Q: What does r2SCAN give for a Ga atom (bonded to 5 O; 3.14 Å from the defect) at interstitial H (charge +1; as a hydroxyl; nearest metals Ga at 2.4 Å, Ga at 2.6 Å, Ga at 2.7 Å, In at 2.8 Å and In at 2.9 Å) in amorphous InGaO_x (In/Ga = 1/5) (remark: such values missed their lab check; a learned potential made the glass)?
A: The ⁷¹Ga quadrupolar coupling constant C_Q is -9.8 MHz and the asymmetry parameter η of the electric field gradient tensor is 0.66.

Q: What does LAK on r2SCAN geometries give for a Ga atom (bonded to 4 O; 2.79 Å from the defect) at an O vacancy with one H 2.6 Å away (charge -1; as H on metal; the missing O was bonded to 4 Ga; the metals nearest to the vacant site are Ga at 1.5 Å, Ga at 1.8 Å, Ga at 2.3 Å, Ga at 2.3 Å and Ga at 3.3 Å) in Ga2O3 in the amorphous phase (remark: such values missed their lab check; a learned potential made the glass; metals trap two of the electrons)?
A: The ⁷¹Ga quadrupolar coupling constant C_Q is -24.1 MHz.

Q: What does LAK on r2SCAN geometries give for a Ga atom (bonded to 4 O; 3.76 Å from the defect) at interstitial H (charge +1; as a hydroxyl; nearest metals Ga at 2.3 Å, Zn at 2.4 Å, Zn at 2.8 Å, Ga at 3.0 Å and Ga at 3.3 Å) in amorphous GaZnO_x (Ga/Zn = 5/1) (remark: such values missed their lab check; a learned potential made the glass)?
A: The ⁷¹Ga quadrupolar coupling constant C_Q is 18.0 MHz.

Task: estimate the r2SCAN result for a Ga atom (bonded to 4 O; 3.63 Å from the defect) at an O vacancy (charge 0; the missing O was bonded to 3 Ga; nearest metals Ga at 1.5 Å, Ga at 1.7 Å, Ga at 2.5 Å, Ga at 3.3 Å and Ga at 3.5 Å) in amorphous In-Ga-Zn-O (In:Ga:Zn = 1:4:1) (remark: such values missed their lab check; a learned potential made the glass).
Answer: ⁷¹Ga quadrupolar coupling constant C_Q 11.2 MHz and asymmetry parameter η of the electric field gradient tensor 0.71